| formula | space group | system | theory | remark | result |
|---|---|---|---|---|---|
| Ga3Al3P4As2 | P3m1 | - | PBEsol | - | computed energy gap 1.3 eV |
| CaAgBr4 | I4/mcm | - | optB88-vdW | - | atomic volume 29 Å^3/atom |
| C4Se6 | P21/c | - | MGGAC | doubtful | conduction-band effective mass 1.57 m0 |
| Y2Pt3Pd3 | Pmmm | +1% biaxial strain in the (001) plane | r²SCAN | - | atomic volume 17 Å^3/atom |